Computed values

Task: estimate the r2SCAN+U result for α-Cr<sub>2</sub>BaO<sub>7</sub>.
Answer: mass density 3.66 g cm⁻³ and energy relative to competing phases 10 meV atom⁻¹

Task: estimate the optB86b-vdW result for BeSiP2 (I-42d).
Answer: mass density 2.46 g cm⁻³ and energy relative to competing phases -135 meV atom⁻¹

Task: estimate the r2SCAN result for La3Pt2 (R-3).
Answer: mass density 9.59 g cm⁻³, energy relative to competing phases 11 meV atom⁻¹, atomisation energy per atom 5.68 eV/atom and Fermi-level density of states 0.89 per eV per atom

Q: What does r2SCAN give for V<sub>2</sub>TiO<sub>4</sub> (Fd-3m, cubic)?
A: The mass density is 4.67 g cm⁻³, the energy relative to competing phases is 10 meV atom⁻¹ and the atomisation energy per atom is 6.40 eV/atom.

Q: What does r2SCAN+rVV10 give for ordered Mg<sub>0.75</sub>Cd<sub>0.25</sub>Te (P-4m2, tetragonal)?
A: The mass density is 4.29 g cm⁻³, the energy relative to competing phases is 2 meV atom⁻¹ and the atomisation energy per atom is 3.00 eV/atom.

Q: What does PBEsol give for Ti<sub>5</sub>ZnN<sub>6</sub> (C2/m, monoclinic)?
A: The mass density is 5.74 g cm⁻³, the energy relative to competing phases is 47 meV atom⁻¹ and the Fermi-level density of states is 0.36 per eV per atom.

Q: What does r2SCAN give for double perovskite TaInCa<sub>2</sub>O<sub>6</sub>?
A: The mass density is 6.28 g cm⁻³, the energy relative to competing phases is -12 meV atom⁻¹ and the atomisation energy per atom is 6.14 eV/atom.

Experiment gives MnSi (P213) a density of 5.9 g/cm³ (288 K).
Task: estimate the r2SCAN+rVV10 result for FeSi-type MnSi.
Answer: mass density 5.87 g cm⁻³, energy relative to competing phases -15 meV atom⁻¹, atomisation energy per atom 4.51 eV/atom and Fermi-level density of states 0.24 per eV per atom